Calculated properties

compound  space group  functional  computed band gap [eV]
Sr7PbMn4Sb4O24  I-4  r²SCAN  0.47
TlCuHfSe3  Cmcm  HSE06  1.25
AgCd2AlO4  I-42m  HSE06  1.36
Sb2(SeO3)3  P21/c  HSE06  4.54
Sr3SiCl2  Immm  HSE06  0.41
LuRh3B2  P6/mmm  r²SCAN  0.00
Sc2Se2S  C2/m  HSE06  1.53
BaPbTi2O6  I4mm  HSE06  3.24